## antipolar orthorhombic (Pbca) HfO2 with La on 6.25% of the cation sites and Ta on 6.25% of the cation sites, clamped to the polar phase's (001) plane at +2% biaxial strain, in its own lowest orientation, one quasi-random Hf28La2Ta2O64 cell
r2SCAN+rVV10 results
effective coordination number of La: 6.8
mean bond length of La: 2.388 Å
effective coordination number of Hf: 6.7
mean bond length of Hf: 2.150 Å
effective coordination number of Ta: 6.7
mean bond length of Ta: 2.063 Å

## Pca2₁ HfO2 with 12.5% La on cation sites, compensated by vacancies on 3.12% of O sites, film constrained in plane to the (001) net of the polar phase, biaxially strained by 0%, own lowest-energy orientation, alloy modeled by one Hf28La4O62 SQS
r2SCAN+rVV10 results
effective coordination number of La: 7.1
mean bond length of La: 2.423 Å
effective coordination number of Hf: 6.4
mean bond length of Hf: 2.124 Å
effective coordination number of O: 3.2
mean bond length of O: 2.137 Å